First-principles data

MgV₂Se₄ in C2/m was studied in r2SCAN, where its heat of formation equals -0.98 eV atom⁻¹.
Within HSE06, Pb₄GeS₂Se₃ in R-3m is found to have a heat of formation of -0.49 eV atom⁻¹.
Within RPA@r2SCAN, D022 NbPd₃ in I4/mmm is found to have a heat of formation of -0.47 eV atom⁻¹.
C₁₄F₈S₂ in P2₁/c was studied in rVV10, where its heat of formation equals -0.60 eV atom⁻¹.
Within MACE-MPA-0 (machine-learned potential), Cd₃Hg₃Se₅Te in P3m1 is found to have a heat of formation of -0.41 eV atom⁻¹.
Within PBEsol, ordered AuCd₀.₅Zn₀.₅ in P4/mmm is found to have a heat of formation of -0.21 eV atom⁻¹.
orthorhombic CaVO₃ in Pnma was studied in PBEsol, where its heat of formation equals -2.85 eV atom⁻¹.
Within PBEsol, Cd₂Hg₅S₇ in R3m is found to have a heat of formation of -0.30 eV atom⁻¹.
Within r2SCAN, Pb₃MgHg₂Te₆ in Cmmm is found to have a heat of formation of -0.39 eV atom⁻¹.
Within rev-vdW-DF2, InSnTe in R-3m is found to have a heat of formation of -0.19 eV atom⁻¹.
PdAg₂Te in Cmcm was studied in HSE06 (remark: doubtful: it includes the strain energy of another functional's geometry), where its heat of formation equals -0.24 eV atom⁻¹.
SrMg₂Pt in Cmcm was studied in LDA (remark: doubtful: it includes the strain energy of another functional's geometry), where its heat of formation equals -0.61 eV atom⁻¹.